Computed values

the gas-phase dissociation La(OEt)3 → La(OEt)2 + OEt was studied in PBE0-D3(BJ)//ωB97X-D3(BJ) (remark: not checked against measurements; a structure keeps a stray imaginary mode), where its ΔE_diss(0 K) equals 4.36 eV. the reaction HCOOH* → COOH* + H* on Ir(211) precovered with 1.6 (Cp) per nm² (1.82 nm² cell) was studied in rev-vdW-DF2 (remark: not checked against measurements), where its ΔrE for separately adsorbed species equals -1.12 eV. Within r2SCAN+rVV10, the band of the antisymmetric N-C stretch of CH3 bonded to N (one mode per cell) at the reacting site after the step SiMe3(NMe2) → SiMe3* + NMe2* on bare GaN(10-10) (1.0 nm² cell) (remark: the product may have lower forms) is found to have a bond length averaged over the stretching bonds of 1.446 Å and a bond-parallel Cartesian force constant k∥ between the two bonded atoms of 20.8 eV/Å². Ag on Al's site in alpha-Al2O3 (R-3c) (net spin 0 μB at charge +2 and 1 μB at charge +1) was studied in HISS (remark: this method missed its lab check), where its (2+/1+) charge transition level above the VBM equals 1.07 eV and its (2+/1+) charge transition level below the CBM equals 8.38 eV. NbI5(ads) → NbI4(ads) + I(ads) on NbSi2(10-12) (Si termination, Si precoverage 13.7 nm⁻²) (slab cell with a surface area of 1.53 nm²) was studied in harmonic transition-state theory on r2SCAN+rVV10//rev-vdW-DF2 (remark: the same calculation in rev-vdW-DF2 missed its lab check on clean surfaces' barriers; the surface itself rearranges; the layer has a lower arrangement that the search missed; the barrier may be too high, as the path starts above the reactants' lowest state; no saddle was found on the path; may be too fast, as any rise to the separated fragments isn't counted), where its log10 kf(200 °C) in s⁻¹ equals 7.5, its log10 kf(300 °C) in s⁻¹ equals 8.7 and its log10 kf(400 °C) in s⁻¹ equals 9.5. Within r2SCAN + T-matrix and Boltzmann transport, the point defect Ti(C) in diamond (carbon) (defect charge -1, spin moment 1 μB, 1×10²⁰ defects per cm³, phonon-electron scattering not included) (remark: this method missed its lab check on dopants that give free carriers; leaves out scattering by the defect's spin or reorientation; rough, as its electronic state depends on the k-points) is found to have a lattice contribution to the thermal conductivity at 200 K of 718 W m-1 K-1, a lattice contribution to the thermal conductivity at 400 K of 418 W m-1 K-1 and a lattice contribution to the thermal conductivity at 600 K of 376 W m-1 K-1. The band of the antisymmetric C-H stretch of CH2 bonded to C and S (mixed with the antisymmetric C-H stretch of CH3 bonded to C; one mode per cell) at the reacting site after the step EtSH → SEt* + H* (EtSH dissociates at a bond to H) on clean (110) surface of tungsten (1.1 nm² per periodic cell) was studied in PBEsol (remark: such values missed their lab check in r2SCAN+rVV10; the product may have lower forms), where its ν̃_harm equals 3044 cm⁻¹. Within r2SCAN+rVV10, the band of the Si-O stretch of OH bonded to Si (mixed with the motion of the slab's own bonds; one mode per cell) at the reacting site after the step O-HfCl3* + H2Se → O-HfCl2(SeH)* + HCl (earlier: HfCl4 binds at O-H and loses Cl as HCl) on (101)-oriented alpha-cristobalite SiO2 with 4.9 Q3 Si-OH surface sites per nm² (1.6 nm² per periodic cell) (remark: the product may have lower forms) is found to have a bond length averaged over the stretching bonds of 1.616 Å, a bond-parallel Cartesian force constant k∥ between the two bonded atoms of 28.0 eV/Å² and a share of the assigned vibration in the band of 70 %.